[HSE06] m-ZrO2, substitutional Rh on the Zr site, charge +1, spin 1, about C1 symmetry, nucleus: Zr with 7 O at 2.03 to 2.32 Å, 3.45 Å from the atom with the most spin (remark: hardly checked against measurements for such a metal; the isotropic part is numerically unsure by about 3 MHz; the isotropic part lacks core polarization): ⁹¹Zr principal hyperfine coupling constant of smallest magnitude = -3.06 MHz, ⁹¹Zr hyperfine interaction tensor eigenvalue of second-largest magnitude = -3.24 MHz, largest-magnitude principal value of the ⁹¹Zr hyperfine tensor = -5.30 MHz
[HSE06] HfZrO4 (Pc, No. 7), pair made of substitutional W on the Hf site and a Hf vacancy, polar orthorhombic phase, Hf and Zr in alternate (001) planes, charge -3, spin 1/2, about C1 symmetry, nucleus: Zr with 7 O at 1.94 to 2.46 Å, 3.87 Å from the atom with the most spin (remark: hardly checked against measurements for such a metal; the isotropic part is numerically unsure by about 3 MHz; the isotropic part lacks core polarization): ⁹¹Zr principal hyperfine coupling constant of smallest magnitude = -4.99 MHz, ⁹¹Zr hyperfine interaction tensor eigenvalue of second-largest magnitude = -5.22 MHz, largest-magnitude principal value of the ⁹¹Zr hyperfine tensor = -6.98 MHz